Computed values

Task: estimate the ωB97M-V/SMD//B3LYP-D4 result for the aqueous MoO2(OH)-OMoO2OH + NH3 reaction (Mo–O cleavage, MoO3 cluster model) (3 further explicit waters, etchant at 1 mol/L, a path on which the metal first binds the new group) (remark: this method missed its lab check; includes the metal's uptake of water; the metal may hold too few waters; forms with a further bridge, which can be much lower, were left out).
Answer: G(reactant complex) − G(separated reactants) at 25 °C -44.3 kJ/mol, ΔG_TS1 referenced to the separate reactants (Mo–N bond making and H transfer, T = 25 °C) 22.4 kJ/mol, Gibbs free energy of the intermediate (bond intact, new non-water ligand on the metal) relative to the separated reactants at 25 °C -12.9 kJ/mol and product-complex free energy at 25 °C, referenced to the free reactants 8.0 kJ/mol

Task: estimate the non-spin-polarized r2SCAN+rVV10//rev-vdW-DF2 result for the CCHCHCHCHCO* fragmentation step giving CHCHCHCHC* + CO* on an Rh(111) slab (remark: the same calculation in rev-vdW-DF2 missed its lab check; these minima needn't be the lowest).
Answer: forward barrier height from the neighboring reactant-side minimum to the saddle point 0.234 eV and intrinsic reverse barrier from the local minimum adjoining the transition state on the product side 1.558 eV

Task: estimate the r2SCAN+rVV10 result for GeCl4 adsorbate on the clean (111) surface of iridium (coverage 0.98 per nm², intact) (remark: partly dissociated, with a bond stretched by over 18%; at best metastable, as a reacted form is lower in r2SCAN+rVV10).
Answer: Q_Bader(adsorbate), net -0.53 e and work function change upon adsorption 0.11 eV

Q: What does LAK ΔSCF on r2SCAN geometries give for an In atom (neighbours O at 2.03, 2.10, 2.13 and 2.18 Å; H at 1.94 Å; nearest metal In at 3.21 Å; 1.94 Å from the defect) at an O vacancy holding one H (charge -1; as H on metal; the missing O was bonded to 3 In and 1 Zn; nearest metals In at 1.7 Å, Zn at 2.0 Å, In at 2.5 Å, In at 2.7 Å and In at 2.8 Å) in low-density non-crystalline InGaZnO4 (mass density 5.53 g/cm³) (remark: not checked against measurements; a learned potential made the glass; it may ionize in a larger cell; metals trap two of the electrons, and in HSE06 such forms are almost never as stable as charge +1; without the cell's charged background, about 0.2 eV higher per unit of positive charge)?
A: The In 3d XPS binding energy shift vs. the mean over In atoms in the defect-free film is -0.22 eV.

Q: What does rev-vdW-DF2//r2SCAN+rVV10 give for the reaction [C4H4N]* + HfCp(NMe2)3 → NMe2* + [C4H4N]Hf(C5H5)(NMe2)2 (HfCp(NMe2)3 = (cyclopentadienyl)tris(dimethylamido)hafnium) at a full inhibitor layer of pyrrole (bound by pyrrole + OH* → C4H4N* + H2O; 3.3 per nm²), less one molecule per cell, on amorphous HfO2 surface with an OH density of 6.7 nm⁻² (1.19 nm² cell) (remark: not checked against measurements; from a constrained structure, not a true saddle; one patch of a glass that a learned potential made)?
A: The TS energy relative to separated reactants is 0.08 eV and the E_a from the adsorbed state is 1.31 eV.

Q: What does PBE0-D3(BJ)//ωB97X-D3(BJ) give for dissociative electron ionisation of an isolated TaH2F2 molecule giving neutral TaH2F, F⁺ and 2 outgoing electrons (remark: not checked against measurements)?
A: The 0 K thermochemical limit for the reaction is 23.95 eV.

Q: What does detailed balance with unit sticking on rev-vdW-DF2 give for adsorbed RuO2 on Ru(0001) (remark: this method missed its lab check on binding energies)?
A: The log10 k_des (s⁻¹) at 200 °C is -34.9, the log10 k_des (s⁻¹) at 300 °C is -25.7 and the log10 k_des (s⁻¹) at 400 °C is -19.3.

Task: estimate the PBE0-D3(BJ)//ωB97X-D3(BJ) result for the gas-phase reaction Al(CH3)3 + SiH(NH2)3 → AlH(CH3)2 + Si(CH3)(NH2)3 (second reactant: a molecular model of a hydride on nitride; surface modeled: silicon nitride) (remark: not checked against measurements; the pair has a much lower bound form, so the molecule may stay on the site instead).
Answer: Δ_rH(298 K) -4.4 kJ/mol

Task: estimate the r2SCAN-D4//ωB97X-D3(BJ) result for gaseous OsO2⁺ (doublet, cation of: osmium dioxide).
Answer: electronic energy difference E(quartet) − E(doublet) 0.16 eV

Q: What does rev-vdW-DF2 give for subsurface oxygen occupying an interstitial position in Al-terminated theta-CuAl2(001) (1.4 O atoms/nm², most stable site up to 2.15 Å deep)?
A: The height h of O above the top atoms of the bare surface is -1.45 Å, the closest oxygen–aluminum contact distance is 1.82 Å and the net charge on oxygen (Bader partitioning) is -1.83 e.

Task: estimate the r2SCAN+rVV10 result for interstitial F at the coincidence interface of Pnma NiSi(010) with two sheets of graphene (most stable interstitial site, one solute atom per 1.13 nm², matched at 4:21 surface cells, rotated by 12.6°, graphene strained by 2.4% and 1%) (remark: not checked against measurements; an idealized interface, with no sites tried inside the graphene).
Answer: segregation energy referenced to an interstitial site in bulk NiSi (negative values favor segregation) -4.91 eV

Q: What does r2SCAN+rVV10 with PBEsol's Born charges and ε∞ give for Hf-doped rutile TiO2 (1 Hf replacing Ti in 8 formula units) ((110) film at 0% biaxial strain, space group C2/m, the ideal rutile cell's axes a ≤ b, single domain at 0 K and fixed strain) (remark: this method missed its lab check; for one orientation of the dopants; undoped rutile TiO2 comes out much too soft)?
A: The directionally averaged static relative permittivity ε_r is 199, the static out-of-plane permittivity is 181, the zero-frequency relative permittivity along a is 176, the static κ along the b axis is 176 and the ε_c(0) is 246.

Task: estimate the DFT-PBEsol result for C at the coincidence interface of Mo(110) with N-terminated wurtzite AlN(000-1) (one solute atom per 0.84 nm², matched at 6:5 surface cells, rotated by 19.5°, AlN strained by 1.4% and -0.6%) (remark: not checked against measurements; an idealized interface, with no sites tried inside the AlN).
Answer: minimum segregation energy over all sites, relative to an interstitial site in bulk Mo (negative if bound) -1.15 eV

Task: estimate the ωB97X-D3(BJ) result for the transition state of the gas-phase ligand exchange MoCl5 + SiH3N(CH3)2 → Mo(N(CH3)2)Cl4 + SiH3Cl (doublet path).
Answer: length of the developing silicon–chlorine bond 2.25 Å and Mayer bond index for the forming Si-Cl bond 0.70

Q: What does ωB97M-V//ωB97X-D3(BJ) give for gaseous SiCl2(OSiH3) (name: dichloro(siloxo)silicon)?
A: The cation energy change on optimisation from the neutral molecule's geometry is -1.57 eV and the ΔE_relax (anion, neutral geometry → anion geometry) is -1.14 eV.

Q: What does PBE0-D3(BJ)//ωB97X-D3(BJ) give for the gas-phase ion-pair formation e⁻ + Zr(NEtMe)2 → Zr(NEtMe)⁻ + NEtMe⁺ (rearranged) + e⁻ (remark: not checked against measurements; a ground state's spin is unsure)?
A: The 0 K thermochemical limit for the reaction is 8.60 eV.